| Crystal | Space group | Method | Remark | Result | experiment |
|---|---|---|---|---|---|
| cubic SrF2 | Fm-3m | HSE06 | - | highest Γ phonon frequency (with NAC) 382 cm^-1; Γ-point LO phonon wavenumber 382 cm^-1 | zone-centre LO phonon = 383 cm⁻¹ (300 K) |
| perovskite KMgF3 | Pm-3m | revPBE | - | highest Γ phonon frequency (with NAC) 488 cm^-1 | - |
| matlockite-type BiOBr | - | B3LYP | it relaxed far from the starting structure | highest Γ phonon frequency (with NAC) 519 cm^-1 | - |
| rock-salt CaO | Fm-3m | HSE06 | - | highest Γ phonon frequency (with NAC) 569 cm^-1; Γ-point LO phonon wavenumber 569 cm^-1 | zone-centre LO phonon = 577 cm⁻¹ |
| NaI | Fm-3m | PBE0 | - | highest Γ phonon frequency (with NAC) 169 cm^-1; Γ-point LO phonon wavenumber 169 cm^-1 | zone-centre LO phonon = 180 cm⁻¹ (NaCl type, infrared reflection analysis) |
| TiN | - | revPBE+D3 | the same as without the splitting, since it is a metal in revPBE+D3 | highest Γ phonon frequency (with NAC) 556 cm^-1 | - |
| K3GdF6 | P2_1/c | PBE | - | highest Γ phonon frequency (with NAC) 437 cm^-1 | - |
| γ-CuI | F-43m | HSEsol | - | highest Γ phonon frequency (with NAC) 152 cm^-1; Γ-point LO phonon wavenumber 152 cm^-1 | zone-centre LO phonon = 18.7 meV (zincblende, 4 K) |
| ferroelectric NaNO2 | - | r²SCAN | - | highest Γ phonon frequency (with NAC) 1382 cm^-1 | - |
| cubic ZrO2 | - | r²SCAN0 | - | highest Γ phonon frequency (with NAC) 701 cm^-1; Γ-point LO phonon wavenumber 701 cm^-1 | zone-centre LO phonon = 680 cm⁻¹ (fluorite) |
| ceria (CeO2) | - | PBE | - | highest Γ phonon frequency (with NAC) 509 cm^-1; Γ-point LO phonon wavenumber 509 cm^-1 | zone-centre LO phonon = 585 cm⁻¹ (fluorite) |
| MgAl2O4 spinel | Fd-3m | BLYP | - | highest Γ phonon frequency (with NAC) 807 cm^-1 | - |
| TbPO4 | I4_1/amd | r²SCAN+rVV10 | - | highest Γ phonon frequency (with NAC) 1188 cm^-1 | - |
| NaCl-type LiBr | - | BLYP | - | highest Γ phonon frequency (with NAC) 302 cm^-1; Γ-point LO phonon wavenumber 302 cm^-1 | zone-centre LO phonon = 325 cm⁻¹ (NaCl type, infrared reflectivity oscillator fit) |
| GaP | - | RPBE | - | highest Γ phonon frequency (with NAC) 373 cm^-1; Γ-point LO phonon wavenumber 373 cm^-1 | zone-centre LO phonon = 403 cm⁻¹ (300 K, Raman) |
| stannite Cu2ZnSnSe4 | - | PBE | the same as without the splitting, since it is a metal in PBE | highest Γ phonon frequency (with NAC) 213 cm^-1 | - |
| monazite-type LaVO4 | - | PBE0 | - | highest Γ phonon frequency (with NAC) 969 cm^-1 | - |
| KTaO3 | Pm-3m | HSE06 | - | highest Γ phonon frequency (with NAC) 806 cm^-1 | - |
| galena (PbS) | - | BLYP | - | highest Γ phonon frequency (with NAC) 201 cm^-1; Γ-point LO phonon wavenumber 201 cm^-1 | zone-centre LO phonon = 223 cm⁻¹ (cubic) |
| B1 RbBr | - | r²SCAN+D4 | - | highest Γ phonon frequency (with NAC) 126 cm^-1; Γ-point LO phonon wavenumber 126 cm^-1 | zone-centre LO phonon = 3.804 THz |
| alpha-MoO3 | Pnma | r²SCAN+D4 | - | highest Γ phonon frequency (with NAC) 1064 cm^-1 | - |
| ZrSiS | P4/nmm | BLYP | the same as without the splitting, since it is a metal in BLYP | highest Γ phonon frequency (with NAC) 317 cm^-1 | - |
| B1 NaBr | - | HSEsol | - | highest Γ phonon frequency (with NAC) 208 cm^-1; Γ-point LO phonon wavenumber 208 cm^-1 | zone-centre LO phonon = 202 cm⁻¹ (NaCl type, infrared reflection analysis) |
| rock salt AgBr | Fm-3m | r²SCAN+D4 | - | highest Γ phonon frequency (with NAC) 131 cm^-1; Γ-point LO phonon wavenumber 131 cm^-1 | zone-centre LO phonon = 139 cm⁻¹ |
| rock-salt AgF | Fm-3m | BLYP | the same as without the splitting, since it is a metal in BLYP | highest Γ phonon frequency (with NAC) 141 cm^-1 | zone-centre LO phonon = 9.6 THz (NaCl structure) |
| zero-dimensional perovskite Cs4PbBr6 | R-3c | r²SCANh | - | highest Γ phonon frequency (with NAC) 127 cm^-1 | - |
| tetragonal spinel ZnMn2O4 | - | r²SCAN+rVV10 | with HSE06's ε∞ | highest Γ phonon frequency (with NAC) 741 cm^-1 | - |
| Ti2InC MAX phase | - | optB86b-vdW | the same as without the splitting, since it is a metal in optB86b-vdW | highest Γ phonon frequency (with NAC) 637 cm^-1 | - |
| cubic SrTiO3 | Pm-3m | HSE06 | - | highest Γ phonon frequency (with NAC) 782 cm^-1 | - |
| alpha-Sn | Fd-3m | PET-OMat, harmonic, on a structure that the potential relaxed and DFT didn't | the same as without the splitting, since it has no polar mode | highest Γ phonon frequency (with NAC) 178 cm^-1 | zone-centre LO phonon = 197 cm⁻¹ (α, 300 K) |
| Cs2HfF6 | P-3m1 | HSEsol | - | highest Γ phonon frequency (with NAC) 592 cm^-1 | - |
| 1T-VSe2 | P-3m1 | BEEF-vdW | the same as without the splitting, since it is a metal in BEEF-vdW | highest Γ phonon frequency (with NAC) 305 cm^-1 | - |